DFT results

alpha-GaN, As-on-N substitution next to a F-on-N substitution, charge 0, atom: Ga with 2 N at 1.98 to 1.99 Å, 1 As at 2.33 Å, 1 Ga at 2.48 Å and 1 F at 2.57 Å, 2.3 Å from the defect by r²SCAN ΔSCF (remark: such values missed their lab check, which had only other elements) → Ga 2p core-level shift relative to the perfect crystal -0.65 eV, initial-state contribution to the Ga 2p core-level shift relative to the perfect crystal -0.14 eV, screening contribution to the Ga 2p binding-energy shift with respect to the pristine crystal -0.51 eV
amorphous InGaZnO4, Ga atom (neighbours O at 1.79, 1.85 and 1.89 Å; H at 1.61 Å; nearest metal Ga at 2.99 Å; 1.61 Å from the defect) at an O vacancy holding one H (charge +1; as H on metal; the missing O was bonded to 1 In, 1 Ga and 2 Zn; nearest metals Ga at 1.9 Å, Zn at 2.3 Å, Zn at 2.4 Å, In at 2.5 Å and Zn at 3.2 Å) by LAK ΔSCF on r²SCAN geometries (remark: not checked against measurements; a learned potential made the glass; without the cell's charged background, about 0.2 eV higher per unit of positive charge) → core-electron binding energy shift ΔCEBE of Ga 2p from the Ga mean in the defect-free film -0.10 eV
In-Ga-O in the amorphous phase (In:Ga at. ratio 2:1), Ga atom (with a share of the trapped electrons; neighbours O at 1.86, 1.91 and 1.96 Å; nearest metal In at 3.05 Å; 1.78 Å from the defect) at an O vacancy (charge 0; the missing O was bonded to 1 In and 2 Ga; nearest metals In at 1.7 Å, Ga at 1.8 Å, Ga at 2.5 Å, Ga at 3.3 Å and In at 3.4 Å) by r²SCAN ΔSCF (remark: not checked against measurements; a learned potential made the glass; includes a lasting rearrangement of the glass) → core-electron binding energy shift ΔCEBE of Ga 2p from the Ga mean in the defect-free film -0.62 eV
Al$_2$O$_3$ layer on the (0001) surface of Al$_{0.25}$Ga$_{0.75}$N, Ga atom (bonded to 3 N at 2.02 to 2.04 Å and 1 Al at 2.61 Å; 1.5 Å from the defect's centre; 0.7 Å into the Al0.25Ga0.75N from the interface at the Ga face (0001) of Al0.25Ga0.75N) at an O vacancy (charge 0; 0.8 Å into the amorphous Al2O3 from the interface at the Ga face (0001) of Al0.25Ga0.75N) in a stack by HSE06 ΔSCF (remark: atoms' shifts narrowly missed their lab check; one small model of the interface; the glass has partly ordered) → ΔBE (Ga 2p, same atom, with defect minus without) -0.54 eV
amorphous In-Ga oxide (In:Ga = 1:1), Ga atom (with a share of the trapped electrons; neighbours O at 1.86, 1.88 and 1.89 Å; nearest metal Ga at 2.45 Å; 1.58 Å from the defect) at an O vacancy (charge 0; the missing O was bonded to 1 In and 2 Ga; nearest metals Ga at 1.4 Å, Ga at 1.6 Å, In at 2.6 Å, In at 3.8 Å and In at 3.9 Å) by HSE06 ΔSCF on r²SCAN geometries (remark: not checked against measurements; a learned potential made the glass) → core-electron binding energy shift ΔCEBE of Ga 2p from the Ga mean in the defect-free film -0.49 eV
amorphous phase of In-Ga-Zn-O with 4:2:3 cation stoichiometry, Ga atom (neighbours O at 1.82, 1.85 and 1.92 Å; H at 1.60 Å; nearest metal Zn at 2.84 Å; 1.6 Å from the defect) at an O vacancy holding one H (charge -1; as H on metal; the missing O was bonded to 1 In, 1 Ga and 2 Zn; nearest metals Ga at 1.7 Å, Zn at 2.1 Å, In at 2.5 Å, Zn at 2.9 Å and Zn at 3.5 Å) by HSE06 ΔSCF on r²SCAN geometries (remark: not checked against measurements; a learned potential made the glass; it may ionize in a larger cell; metals trap two of the electrons, and in HSE06 such forms are almost never as stable as charge +1; without the cell's charged background, about 0.2 eV higher per unit of positive charge) → core-electron binding energy shift ΔCEBE of Ga 2p from the Ga mean in the defect-free film 0.21 eV
amorphous InGaZn$_4$O$_7$ capped with amorphous HfO$_2$, Ga atom (bonded to 3 O at 1.84 to 1.94 Å and 1 N at 1.86 Å; bonded to the added N; 0.2 Å into the amorphous HfO2 from the interface) at an O vacancy with 2 N in place of 2 O beside it (charge +2; 0.8 Å into the amorphous InGaZn4O7 from the interface) in a stack by r²SCAN ΔSCF on HSE06 geometries (remark: atoms' shifts narrowly missed their lab check; one small model of the interface; includes a wider rearrangement of the stack; atoms move off their sites) → ΔBE (Ga 2p, same atom, with defect minus without) 0.08 eV
CuAu-I ordered In$_{0.5}$Ga$_{0.5}$As, Si-on-Ga substitution, In and Ga in alternate (001) planes (the real alloy is mostly random), charge +1, atom: Ga with 4 As at 2.47 to 2.53 Å, 4.1 Å from the defect by HSE06 ΔSCF on r²SCAN geometries (remark: such values missed their lab check, which had only other elements; one k-point can split like atoms by about 0.3 eV) → Ga 2p core-level shift relative to the perfect crystal 0.27 eV
amorphous phase of In-Ga-Zn-O with 1:3:2 cation stoichiometry, Ga atom (with a share of the trapped electrons; neighbours O at 1.84, 1.85 and 1.87 Å; nearest metal In at 2.70 Å; 1.59 Å from the defect) at an O vacancy (charge 0; the missing O was bonded to 2 In and 1 Ga; nearest metals Ga at 1.6 Å, In at 1.7 Å, In at 2.2 Å, Zn at 2.7 Å and Ga at 2.7 Å) by LAK ΔSCF on r²SCAN geometries (remark: not checked against measurements; a learned potential made the glass) → core-electron binding energy shift ΔCEBE of Ga 2p from the Ga mean in the defect-free film -0.62 eV
beta-Ga$_2$O$_3$ (C2/m, monoclinic), oxygen divacancy, charge 0, on the O site with 3 Ga at 1.84 to 1.94 Å, atom: Ga with 5 O at 1.89 to 2.03 Å, 2.1 Å from the defect by r²SCAN ΔSCF (remark: such values missed their lab check, which had only other elements) → ΔE$_B$(Ga 2p) relative to the same site in the perfect lattice 0.15 eV, Ga 2p binding energy minus its site-averaged value in the defect-free lattice 0.11 eV, Ga 2p BE shift due to initial-state effects, relative to the same lattice site in the pristine bulk 0.38 eV, final-state term of the Ga 2p CLS (referenced to the equivalent site in the defect-free bulk) -0.23 eV
amorphous In-Ga oxide (In:Ga = 1:5), Ga atom (neighbours O at 1.88, 1.88, 1.93 and 1.97 Å; H at 1.69 Å; nearest metal Ga at 2.79 Å; 1.69 Å from the defect) at interstitial H (charge -1; as H on metal; nearest metals Ga at 1.7 Å, Ga at 1.8 Å, Ga at 2.3 Å, Ga at 2.8 Å and In at 3.3 Å) by LAK ΔSCF on r²SCAN geometries (remark: not checked against measurements; a learned potential made the glass; usually not the lowest form at this charge; without the cell's charged background, about 0.2 eV higher per unit of positive charge) → core-electron binding energy shift ΔCEBE of Ga 2p from the Ga mean in the defect-free film -0.44 eV
Ga-Zn-O in the amorphous phase (Ga:Zn at. ratio 5:1), Ga atom (with a share of the trapped electrons; neighbours O at 1.88, 1.93 and 1.94 Å; nearest metal Ga at 2.47 Å; 2.36 Å from the defect) at interstitial H (charge -1; as a hydroxyl; nearest metals Ga at 2.4 Å, Ga at 2.4 Å, Zn at 2.9 Å, Ga at 2.9 Å and Ga at 3.3 Å) by LAK ΔSCF on r²SCAN geometries (remark: not checked against measurements; a learned potential made the glass; metals trap two of the electrons, and in HSE06 such forms are almost never as stable as charge +1; without the cell's charged background, about 0.2 eV higher per unit of positive charge) → core-electron binding energy shift ΔCEBE of Ga 2p from the Ga mean in the defect-free film -0.24 eV